{"formula": "α-cristobalite SiO2(101) surface with 4.9 single silanol groups per nm²", "case": "band of the Si-O stretch of O bonded to Hf and Si (mixed with the Hf-O stretch of O bonded to Hf and Si; one mode per cell) at the reacting site after the step O-HfCl3* + O → O-HfOCl2* + Cl (earlier: HfCl4 binds at O-H and loses Cl as HCl), lateral cell size 1.6 nm²", "xc": "r2SCAN+rVV10", "remark": "not checked against measurements; the product may have lower forms", "IR intensity per cell from the dynamic dipole normal to the surface [km/mol]": 240}